Simulation summary

compound  symmetry  system  method  calculated band gap [eV]
Ni2AgCu5  C2/m, monoclinic  uniaxial ε_[001] = +3%, ε⊥ = 0  r2SCAN  0.00